First-principles data

At the r2SCAN level, monoclinic PbZn2Ba2 (C2/c) shows a mean distance from the Pb site to its 4 nearest neighbours of 3.111 Å. At the r2SCAN level, monoclinic Sn6Ge7Pb3 (Pm) shows a mean distance from the Pb site to its 4 nearest neighbours of 2.845 Å. At the HSE06 level, monoclinic Zn3Pb3S2Se4 (Cm) shows a mean distance from the Pb site to its 4 nearest neighbours of 2.897 Å. At the r2SCAN level, monoclinic PbGeSi4N8 (Pm) shows a mean distance from the Pb site to its 4 nearest neighbours of 2.077 Å. At the HSE06+D3 level, PbIBr2 (C2/m) shows a mean distance from the Pb site to its 4 nearest neighbours of 2.715 Å. At the r2SCAN level, monoclinic PbHgCu2S3Se (Cm) shows a mean distance from the Pb site to its 4 nearest neighbours of 2.635 Å. According to r2SCAN, monoclinic ZnHg2Pb3Te6 (Cm) has a mean distance from the Pb site to its 4 nearest neighbours of 3.186 Å. According to r2SCAN, monoclinic PbSi6CGe6 (Cm) has a mean distance from the Pb site to its 4 nearest neighbours of 2.642 Å.